Computed values

## monoclinic zirconia (P21/c), Li substituting for Zr, spin-1/2 center with charge -2 and roughly C1 symmetry
PBEsol on HSE06 geometries results
remark: this charge is never the stable one
net spin on all the Li atoms: 0.00 electrons
net spin on all the O atoms: 1.04 electrons
net spin on all the Zr atoms: -0.04 electrons